First-principles data

Task: estimate the r²SCAN+D3(BJ) result for BiInTeS2 (Pm) (remark: doubtful).
Answer: electron effective mass 0.30 m_0

Q: What does r2SCAN meta-GGA give for Si_As (site 1 of 2) in Ga5N2As2Sb (R3m) (1-in-8 replacement) (remark: doubtful)?
A: The M_tot per cell is 0.374 Bohr magnetons and the largest on-site spin moment is 0.029 Bohr magnetons.

Q: What does HSE06 hybrid DFT give for CuAl2Se4(101) (I-42m) (4.8-Å-thick slab)?
A: The calculated band gap is 0.0 eV.

Task: estimate the HSE06 hybrid DFT result for Sc_Ge in half-Heusler TiPtGe (F-43m) (1-in-8 replacement).
Answer: calculated maximum bandgap in the neighbourhood of the Fermi energy 0.716 eV, M_tot per cell 1 Bohr magnetons and largest on-site spin moment 0.493 Bohr magnetons

Q: What does DFT (PBEsol) give for Te_Sb (next to 5 In and 1 Sb) in In3AsSb2 (Cm) (1-in-8 replacement)?
A: The density of states within about 0.4 eV of the Fermi energy is 0.365 states/eV per atom.

Q: What does PET-OMAD-S (machine-learned potential) give for the (11-20) surface of KNaCd2Sb2 (P-3m1) (7.2 Å film)?
A: The surface energy σ is 0.4 J/m².

Task: estimate the LAK result for Mg7PbGe4 (Cm) (widely separated impurity pair).
Answer: density of states within about 0.4 eV of the Fermi energy 0.215 states/eV per atom

Q: What does r2SCAN meta-GGA give for S_C in Hf3CP (Cmcm) (1-in-6 replacement)?
A: The length of lattice vector a is 3.435 Å, the unit cell dimension b is 11.01 Å, the unit cell dimension c is 8.583 Å, the average distance from the dopant site to its 6 nearest neighbors is 2.433 Å and the change in average atomic volume is 2.201 %.

In experiments on bulk Bi2Se3 (tetradymite, R-3m), the band gap is 0.27 eV (298 K).
Q: What does MS-PBEl give for the (0001) surface of Bi2Se3 (R-3c) (13.0 Å film)?
A: The calculated band gap is 1.0 eV.

Task: estimate the MACE-MPA-0 (machine-learned potential) result for IrPtNi2Al4 (I4mm).
Answer: bulk modulus B0 189 GPa

Task: estimate the r²SCAN+rVV10 result for Mo_V (next to 1 Rh and 13 V) in V7Rh (I4/mmm) (1-in-28 replacement).
Answer: density of states within about 0.4 eV of the Fermi energy 0.907 states/eV per atom

Q: What does DFT (PBEsol) give for Au_Si in C-type lutetium disilicate (1-in-6 replacement)?
A: The M_tot per cell is 1 Bohr magnetons and the largest on-site spin moment is 0.388 Bohr magnetons.

Task: estimate the DFT (PBEsol) result for ScZrRuIr (F-43m).
Answer: cell volume per atom 17 Å^3/atom

Task: estimate the HSE06 hybrid DFT result for neutral Ag_i in Mg4La2RhAg (Amm2) (periodic cell with 32 atoms) (remark: doubtful: a label or description may not fit the structure that was computed).
Answer: density of states within about 0.4 eV of the Fermi energy 0.467 states/eV per atom

Q: What does optB86b-vdW give for Ta6PdRhPt4 (I4/mmm) (remark: doubtful: it includes the strain energy of another functional's geometry)?
A: The ΔHf is -0.6 eV/atom.

Q: What does r2SCAN meta-GGA give for BaRhPd2Ga4(11-20) (R-3m) (6.4-Å-thick slab)?
A: The surface energy σ is 0.9 J/m².